Simulation summary

Ir1 Pt1 Rh2 (P4/mmm, no. 123), Au_Rh, 1 in 16 by r2SCAN → lattice constant a 2.720 Å, cell parameter along the c axis 7.754 Å, mean distance between the dopant and its 12 nearest neighbours 2.767 Å, lattice volume change on a per-atom basis 0.803 %